Calculated properties

crystal  space group  system  theory  surface energy [J m⁻²]
VHf2TaC4  R-3m  (11-20)-oriented surface, 6.3-Å-thick slab  r²SCAN  3.4